First-principles data

## AlAs6Ga2In3 [P1], Si(As) (site 1 of 3), 1 of 18 replaced
LDA results
remark: doubtful: it includes the strain energy of another functional's geometry
substitution energy: 1.35 eV